Simulation summary

| crystal | space group | functional | modulus of rigidity (Hill average) [GPa] | Hill Young's modulus E_H [GPa] | stiffness matrix element C11 [GPa] | stiffness matrix element C12 [GPa] | stiffness matrix element C13 [GPa] |
|---|---|---|---|---|---|---|---|
| Bi2Te2ClI | P3m1 | PBE+D3(BJ) | 12.32 | 31.24 | 47.29 | 17.69 | 13.79 |